r²SCAN run on Gd₃Ru₂In₄ (P6̄) finished: rigidity modulus = 31 GPa, Young's modulus E = 83 GPa
r2SCAN+rVV10 run on Rb₃Au₃I₈ (C2/c) finished: rigidity modulus = 5 GPa, Young's modulus E = 13 GPa